DFT results

1. gas-phase ion-pair formation e⁻ + Hf(NEt2)4 → Hf(NEt2)3⁺ (rearranged) + NEt2⁻ + e⁻: B2GP-PLYP-D3(BJ)//ωB97X-D3(BJ) (remark: not checked against measurements) thermochemical threshold energy at 0 K 8.07 eV